Computed values

We ran GGA-PBEsol on the Cr_V defect in TaNb2VN4 (space group P-6m2, hexagonal) (1 in 4) and found that its energy of substitution is 1.5 eV.